CH₂C(C)C(C)CHCHCC* → CH₂C(C)C(C)CHCHC* + C* on Ru(0001) by harmonic transition-state theory on r2SCAN+rVV10//rev-vdW-DF2 (remark: the same calculation in rev-vdW-DF2 missed its lab check on barriers) => base-10 logarithm of the forward reaction rate constant in s⁻¹ at 200 °C 2.4, base-10 logarithm of the forward reaction rate constant in s⁻¹ at 300 °C 4.2, base-10 logarithm of the forward reaction rate constant in s⁻¹ at 400 °C 5.4, lg(k_rev/s⁻¹) at 300 °C, site-normalised, unit coverages -2.1
the reaction MoO(OH)Br2* + H* → MoOBr2* + H2O* on Mo(110) by harmonic transition-state theory on RPBE//rev-vdW-DF2 (remark: only an estimate, as no saddle converged; further bonds break past the saddle) => log10(kf/s⁻¹) at 200 °C, per site at unit coverages -0.2, log10(kf/s⁻¹) at 300 °C, per site at unit coverages 2.1, log10(kf/s⁻¹) at 400 °C, per site at unit coverages 3.7, lg(k_rev/s⁻¹) at 300 °C, site-normalised, unit coverages 10.6